Simulation summary

HSE06@PBE predicts that Ga2PAs (P-4m2) has a calculated electronic band gap of 1.97 eV. Experiment gives GaP0.5As0.5 (alloy, F-43m) a band gap of 2.05 eV.
PET-OMat-S (machine-learned potential) gives ScAuO2 (R-3m, #166) a wavenumber of the lowest-lying optical phonon at the Brillouin zone centre (negative if imaginary) of 100.9 cm^-1.
rev-vdW-DF2 predicts that GePb4C5 (R3m, #160) has a crystal density of 9.468 g/cm3, a ⟨d_NN⟩ of 2.188 Å, a cell length a of 2.964 Å, a c of 66.48 Å and a mean first-shell distance at the Pb site of 3.031 Å.
PBEsol gives Hf2ZrTiO8 (Cm) (+1.5% uniaxial strain along [001]) a maximum first-shell bond length around titanium of 2.014 Å and an average transverse strain of -0.492 %.
LDA (VWN) predicts that Ta2CSi (Pmmn, #59) (under 12 GPa) has a DOS near E_F (about ±0.2 eV) of 0.528 states/eV per atom.
PBE+D3(BJ) predicts that ordered W0.5Mo0.5SeTe (P2_1/m, #11) (-1.6% biaxial strain parallel to (001)) has a volume per atom of 22.5 Å3/atom.
PW91 gives an ultrathin sheet of Al2NCl a reciprocal of the direction-averaged inverse hole effective mass of 1.240 m_e.
PET-OMat-S (machine-learned potential) predicts that Hf3CN2 (P-3m1, #164) (uniaxial [0001] strain of -1%) has a volume per atom of 11.9 Å3/atom.
PET-OMAD-S (machine-learned potential) predicts that ordered Cd0.25Hg0.375Zn0.375S (P3m1, #156) has a heat of formation of -0.51 eV per atom.
PBE gives CoFe6Mn (P4/mmm, #123) a heat of formation of 0.02 eV per atom.
PBE+U predicts that VNiMn2O6 (P2_1/m, #11) has a total magnetic moment per atom of 0.70 μ_B/atom.
PBEsol gives Zr3N2 (R-3c, #167) (-1.5% biaxial strain parallel to (10-10)) a calculated electronic band gap of 0.00 eV.